Simulation summary

W2Ni in Cmmm, lattice parameters set to W2Mo values / AM05 / average DOS within approximately ±0.2 eV of the Fermi level 1.124 states/eV per atom
Al4Pb in I4/m / PBEsol+D3(BJ) / average DOS within approximately ±0.2 eV of the Fermi level 0.442 states/eV per atom
Ti2Zr4B3C in C2, lattice parameters set to Hf2Zr4B3C values / PBEsol / average DOS within approximately ±0.2 eV of the Fermi level 0.664 states/eV per atom
Ti2AuB2 in Cmmm / rev-vdW-DF2 / average DOS within approximately ±0.2 eV of the Fermi level 0.408 states/eV per atom